{"compound": "a-SiO2 with a surface OH coverage of 4.1 per nm²", "system": "reaction O-H* + HfCl4 → O-HfCl3* + HCl at a full inhibitor layer of CF3COOH (bound by CF3COOH + OH* → C2O2F3* + H2O; 3.4 per nm²), less one molecule per cell,, 1.45 nm² periodic slab, gas held at 10 Pa", "method": "transition-state theory on optB88-vdW//r2SCAN+rVV10", "remark": "not checked against measurements; one patch of a glass that a learned potential made; the slab has a lower form; with estimated vibrations", "log10 of the net rate per site in s⁻¹, ignoring competing reactions (150 °C)": 4.0, "log10 of the net rate per site in s⁻¹, ignoring competing reactions (250 °C)": 3.4, "log10 of the net rate per site in s⁻¹, ignoring competing reactions (350 °C)": 2.8}